Calculated properties

K2VMnH6 (space group Fm-3m) was studied in r2SCAN, where its volume per atom equals 12 Å³ per atom.
Within r²SCAN+rVV10, ZnBe2Te3 (space group P63/mmc) is found to have a mass density of 4.76 g/cm3, an energy above the lowest-energy combination of other phases of 231 meV atom⁻¹ and an E_coh per atom of 3.08 eV per atom.
Within r²SCAN+rVV10, Li4InO2 (space group R-3m) is found to have a formation enthalpy of -1.6 eV per atom.
InAlSnO5 (space group P2/m) was studied in r²SCAN+rVV10, where its magnetization M equals 0.0 μB/atom.
Within r2SCAN, Ta24Os5Au3 (space group Im-3) is found to have a surface energy γ of the lowest-energy face in its most stable termination of 2.38 J/m2 and a Φ (lowest-energy face, lowest-energy termination) of 4.49 eV.
ZrMo2N4 (space group Pca21) (no spin) was studied in r2SCAN, where its formation enthalpy equals -1.1 eV per atom.
Within r2SCAN, Mn4Pt2Zn2C (space group P4/mmm) is found to have a magnetization M of 0.0 μB/atom.
Within r2SCAN, Be5CN2 (space group R-3m) is found to have a mass density of 2.72 g/cm3 and an E_coh per atom of 5.20 eV per atom.
TaCo2As3 (space group Pmn21) was studied in r²SCAN+rVV10 (remark: the magnetic order is undecided), where its maximum magnetic moment on an individual atom equals 0.41 μB, its saturation magnetization equals 0.07 T, its magnitude of the spin polarization at the Fermi level equals 31 % and its E(lowest non-FM order) − E(FM) equals 0.0 meV per magnetic atom.
Within r²SCAN+rVV10, Zn3NiTe5 (space group Cm) is found to have a mass density of 6.32 g/cm3, an energy above the lowest-energy combination of other phases of 60 meV atom⁻¹ and an E_coh per atom of 2.88 eV per atom.
Sc3O4 (space group Fd-3m) was studied in r2SCAN, where its volume per atom equals 12 Å³ per atom.
Within r2SCAN, the (101) face of RbNiO2 (space group I-42d) is found to have a surface energy σ of 0.6 J/m2.
Within r²SCAN+U, CuMgCoO3 (space group P21/m) (no spin) is found to have a formation enthalpy of -1.7 eV per atom.
Sr3ZrSe5 (space group C2/c) was studied in r2SCAN, where its magnetization M equals 0.0 μB/atom.
Within HSE06, Ag4CdFe2TiO8 (space group C2/m) is found to have a calculated energy band gap of 2.4 eV.
Within r2SCAN, the (101) face of NaMn3AlO8 (space group P21) is found to have a surface energy σ of 0.9 J/m2.
Within r2SCAN, Ta4NiH5 (space group F222) is found to have a formation enthalpy of -0.1 eV per atom.
Within r²SCAN+U, LaMnF6 (space group Cmcm) is found to have a formation enthalpy of -3.6 eV per atom.
CuPdO2 (space group P2/m) (start: r²SCAN+U) was studied in DFT (r²SCAN+U), where its energy gap Eg of the r²SCAN+U calculation used as input to G₀W₀ equals 0.36 eV.
Within r²SCAN+rVV10, FePdSnGeS4 (space group Pc) is found to have a mass density of 5.62 g/cm3, an energy above the lowest-energy combination of other phases of 64 meV atom⁻¹ and an E_coh per atom of 4.12 eV per atom.
Within r2SCAN, Ti5CN4 (space group I4/m) is found to have a volume per atom of 10 Å³ per atom.
Ga3S7 (space group P-1) was studied in r²SCAN+rVV10, where its formation enthalpy equals -0.6 eV per atom.
K3RuO3 (space group P42/mnm) was studied in r2SCAN, where its mass density equals 3.20 g/cm3, its energy above the lowest-energy combination of other phases equals 69 meV atom⁻¹ and its E_coh per atom equals 3.78 eV per atom.
Within r2SCAN, Sr4Ca4Ti3Ge5O24 (space group I41/a) is found to have a magnetization M of 0.0 μB/atom.